{"formula": "(11-20)-oriented CdZnSeTe surface", "sg": "P3m1", "case": "8.5 Å thick layer", "xc": "HSEsol", "computed direct gap Eg,dir [eV]": 2.383}
{"formula": "ZrGeTe4", "sg": "Cmc21", "xc": "DFT (LDA)", "remark": "doubtful: the gap is so narrow that the bands may be crossed or inverted", "computed direct gap Eg,dir [eV]": 0.155}